{"formula": "ScIn3Ga2P6", "sg": "Cm", "xc": "PET-OMAD-S+D3(BJ) (machine-learned potential)", "bulk modulus B_0 [GPa]": 72}
{"formula": "FeCo9", "sg": "P-6m2, hexagonal", "case": "+4.5% uniaxial deformation along [1-100]", "xc": "SevenNet-0 (machine-learned potential)", "volume [Å3/atom]": 11.1}
{"formula": "Cu4ICl3", "sg": "P-43m, cubic", "xc": "GFN1-xTB (tight binding)", "electron band mass [m_e]": 0.34}
{"formula": "Ge2Si", "sg": "P3m1", "case": "-2% uniaxial strain along [11-20]", "xc": "PET-OMAD-S (machine-learned potential)", "volume [Å3/atom]": 21.5}
{"formula": "Ge7SiC8", "sg": "P3m1, trigonal", "case": "+1.6% biaxial strain parallel to (0001)", "xc": "rev-vdW-DF2", "volume [Å3/atom]": 13.2}
{"formula": "Sn3Ge3N8", "sg": "Pm, monoclinic", "case": "ε_biax = -3% in the (001) plane, all other strains zero", "xc": "DFT (LDA)", "remark": "doubtful", "harmonic mean of the directional hole effective masses [m_e]": 1.763}
{"formula": "Pb2Sn2SeTe3", "sg": "Pmmm, orthorhombic", "xc": "DFT-r2SCAN", "unit-cell edge length a [Å]": 4.495, "b [Å]": 6.391, "c-axis length [Å]": 8.998, "mass density [g/cm^3]": 7.154, "mean nearest-neighbour distance [Å]": 3.150}
{"formula": "Ge5Si3", "sg": "P3m1, trigonal", "case": "+1% biaxial strain parallel to (0001)", "xc": "GFN1-xTB (tight binding)", "remark": "without LO-TO splitting", "top zone-centre optical mode [cm^-1]": 320}